Formula; System; Functional; Remark; ΔE_elec(singlet − triplet) [eV]
gaseous In(NMe3)⁻; triplet, in loosely held pieces, anion of: (trimethylamine)indium; PBE0-D3(BJ)//ωB97X-D3(BJ); the singlet is spin-contaminated, so the true gap is probably about twice this; 0.16
gaseous WCl5(thf)⁻; triplet, anion of: pentachloro(tetrahydrofuran)tungsten; PBE0-D3(BJ)//ωB97X-D3(BJ); the singlet is spin-contaminated, so the true gap is probably about twice this; 0.33